Simulation summary

SevenNet-l3i5 (machine-learned potential) gives CHf5N4 (space group No. 166) (+1% uniaxial strain along [0001]) a strain-induced change in total energy of 1.053 meV/atom and an axial stress under uniaxial loading (tensile positive) of 2.846 GPa.
PET-OMAD-S+D3(BJ) (machine-learned potential) predicts that Al2InGaO6 (space group R3) (+1.6% uniaxial strain along [11-20]) has a strain-induced change in total energy of 2.311 meV/atom and an axial stress under uniaxial loading (tensile positive) of 4.864 GPa.
MACE-MPA-0 (machine-learned potential) gives a two-dimensional structure of HfSSe5Sn2 (+1.5% biaxial strain in its plane) a strain-induced change in total energy of 4.206 meV/atom and an average in-plane stress (tensile positive) of 1.014 N/m.
DFT (LDA) predicts that B3Fe2Ni (space group No. 63) (-4.5% biaxial strain in the (001) plane) (remark: doubtful: it includes the strain energy of another functional's geometry) has a strain-induced change in total energy of 0.298 meV/atom.
DFT-PBE predicts that AlGaLi2O4 (space group No. 12) (+1% biaxial strain in the (001) plane) has a strain-induced change in total energy of 1.188 meV/atom and an average of the two in-plane principal stresses (tension taken as positive) of 2.356 GPa.
DFT-PBEsol gives C40 CrSi2 (+3% uniaxial strain along [0001], other dimensions held) a strain-induced change in total energy of 12.91 meV/atom and an axial stress under uniaxial loading (tensile positive) of 11.50 GPa.
MACE-MPA-0+D3(BJ) (machine-learned potential) gives AlInO3 (space group No. 155) (-3.6% biaxial strain in the (10-10) plane) a strain-induced change in total energy of 28.50 meV/atom and an average of the two in-plane principal stresses (tension taken as positive) of -12.22 GPa.
SevenNet-0+D3(BJ) (machine-learned potential) predicts that AlIn2N3 (space group No. 156) (+2% biaxial strain in the (10-10) plane) has a strain-induced change in total energy of 8.573 meV/atom and an average of the two in-plane principal stresses (tension taken as positive) of 4.874 GPa.
PBE+D3(BJ) predicts that TaNbMo2S8 (space group Imm2) (+2% biaxial strain in the (010) plane, other dimensions held) has a strain-induced change in total energy of 10.96 meV/atom and an average of the two in-plane principal stresses (tension taken as positive) of 4.964 GPa.
rigid-ion Morse (force field) gives tetragonal O2Zr (+1.6% uniaxial strain along [100]) (remark: doubtful) a strain-induced change in total energy of 2.911 meV/atom and an axial stress under uniaxial loading (tensile positive) of 5.227 GPa.
MACE-MPA-0 (machine-learned potential) predicts that NiSi4Ti (space group No. 166) (+1% uniaxial strain along [11-20], other dimensions held) has a strain-induced change in total energy of 0.774 meV/atom and an axial stress under uniaxial loading (tensile positive) of 1.676 GPa.
DFT-PBE predicts that gamma-AsLi3O4 (space group No. 62) (-1.5% biaxial strain in the (001) plane) has a strain-induced change in total energy of 2.515 meV/atom and an average of the two in-plane principal stresses (tension taken as positive) of -2.159 GPa.
EAM (force field) predicts that W3Ag (space group P2/m) (+2% biaxial strain in the (010) plane) has a strain-induced change in total energy of 17.96 meV/atom and an average of the two in-plane principal stresses (tension taken as positive) of 8.401 GPa.
PET-OMat-S (machine-learned potential) predicts that orthorhombic BaI2 (space group No. 62) (+1.5% uniaxial strain along [100]) has a strain-induced change in total energy of 0.552 meV/atom and an axial stress under uniaxial loading (tensile positive) of 0.267 GPa.
DFT-PBE predicts that C2N3Nb5 (space group No. 166) (+3% biaxial strain in the (10-10) plane, other dimensions held) has a strain-induced change in total energy of 39.01 meV/atom and an average of the two in-plane principal stresses (tension taken as positive) of 17.54 GPa.
rev-vdW-DF2 gives AuCu2 (space group No. 164) (-3% uniaxial strain along [0001]) (remark: doubtful) a strain-induced change in total energy of 7.113 meV/atom and an axial stress under uniaxial loading (tensile positive) of -4.794 GPa.
DFT-PBEsol predicts that a two-dimensional structure of MoTe4W (+2% biaxial strain in its plane) has a strain-induced change in total energy of 10.53 meV/atom and an average in-plane stress (tensile positive) of 2.387 N/m.
DFT-PBEsol gives AlGaN2 (space group No. 156) (+1% uniaxial strain along [0001]) a strain-induced change in total energy of 1.121 meV/atom and an axial stress under uniaxial loading (tensile positive) of 3.420 GPa.
PET-OMat-S (machine-learned potential) gives AuCu2Sn (space group No. 38) (-0.5% biaxial strain in the (001) plane) a strain-induced change in total energy of 0.179 meV/atom and an average of the two in-plane principal stresses (tension taken as positive) of -0.348 GPa.
DFT-PBEsol gives 3C-CSi (-3% biaxial strain in the (110) plane) a strain-induced change in total energy of 34.23 meV/atom and an average of the two in-plane principal stresses (tension taken as positive) of -18.29 GPa.
PET-MAD-S 1.6 (machine-learned potential) predicts that a sheet of BN (+3% biaxial strain in its plane) has a strain-induced change in total energy of 44.90 meV/atom and an average in-plane stress (tensile positive) of 8.348 N/m.
PET-OMAD-S+D3(BJ) (machine-learned potential) gives BiO6Sr2Ta (space group No. 148) (+3% biaxial strain in the (0001) plane, other dimensions held) a strain-induced change in total energy of 27.01 meV/atom and an average of the two in-plane principal stresses (tension taken as positive) of 9.283 GPa.
PET-OMat-S (machine-learned potential) predicts that Pb5STe4 (space group I4/mmm) (+0.75% biaxial strain in the (001) plane) has a strain-induced change in total energy of 1.176 meV/atom and an average of the two in-plane principal stresses (tension taken as positive) of 0.725 GPa.
PET-OMat-S (machine-learned potential) predicts that HfN3NbTi (space group No. 107) (-1.5% biaxial strain in the (110) plane) has a strain-induced change in total energy of 8.811 meV/atom and an average of the two in-plane principal stresses (tension taken as positive) of -9.145 GPa.